Calculated properties

[LAK on r2SCAN geometries] amorphous multicomponent oxide with In, Ga and Zn cations in a mole ratio of 4:1:1, O atom (neighbours Ga at 1.88 Å (which has 4 O), In at 2.10 Å (5 O), In at 2.11 Å (4 O); 2.62 Å from the defect) at an O vacancy (charge 0; the missing O was bonded to 4 In; nearest metals In at 1.7 Å, In at 1.9 Å, In at 2.4 Å, In at 2.7 Å and In at 3.5 Å) (remark: such values missed their lab check; a learned potential made the glass): ¹⁷O C_Q = 2.24 MHz, electric-field-gradient (EFG) asymmetry η = 0.27